- LaNaCsCl5 [No. 15]: r2SCAN+rVV10 formation energy -2.48 eV atom⁻¹
- LiTl2SnBr5 [Cmc21]: r2SCAN+rVV10 average electron effective mass 0.48 mₑ